NbO-type molybdenum mononitride, substitutional O on the N site, sublattice concentration 1/12; r²SCAN; substitution energy -2.64 eV
In2Ga2AsSb3 (Pm), Te substituting for Sb (site 3 of 3), 1 in 12; SevenNet-l3i5 (machine-learned potential); substitution energy -0.36 eV